{"formula": "3C-carborundum", "xc": "PET-OMat-S (machine-learned potential)", "energy relative to the Cm structure [meV/atom]": -602.8}
{"formula": "VRuO4 (vanadium ruthenium oxide)", "sg": "Cmmm, orthorhombic", "xc": "vdW-DF-cx", "density of states at the Fermi level [states/eV per atom]": 0.607}
{"formula": "TaVS5 (tantalum vanadium sulfide)", "sg": "Pmm2, orthorhombic", "case": "under 6 GPa pressure", "xc": "PBE", "remark": "doubtful", "volume [Å³ per atom]": 20}
{"formula": "ZrSiGe2S8", "sg": "Immm", "xc": "PBE", "density [g/cm³]": 3.517, "mean distance to the nearest neighbour [Å]": 2.361, "lattice constant a [Å]": 7.310, "lattice constant b [Å]": 8.192, "lattice constant c [Å]": 8.217, "mean distance from the Si site to its 6 nearest neighbours [Å]": 2.355}